- diamond-cubic germanium (Fd-3m, cubic), (111) face, 13.3 Å film, hydrogen-capped: HSE03 valence band maximum below the vacuum level 4.67 eV
- α-zinc chloride, (110) face, 5.8 Å film: HSE06@PBE valence band maximum below the vacuum level 8.38 eV
- KCl (potassium chloride), (110)-oriented slab, about 11 Å thick, with Ag for the outermost K: PBE0@PBE valence band maximum below the vacuum level 8.46 eV
- rhombohedral Hg4ZnS5 (R3m, rhombohedral), (11-20) face, 4.2 Å film: HSE06+D4 valence band maximum below the vacuum level 6.29 eV